PBEsol run on ZnBi2O4 (space group C2/m, monoclinic), Ge atom occupying a Bi lattice site, 1/8 substitution finished: theoretical highest occupied to lowest unoccupied eigenvalue gap = 0.420 eV
PBEsol run on Mg2Y3Au2AgIn (110) surface (space group Amm2, orthorhombic), thickness t = 7.7 Å finished: WF = 3.48 eV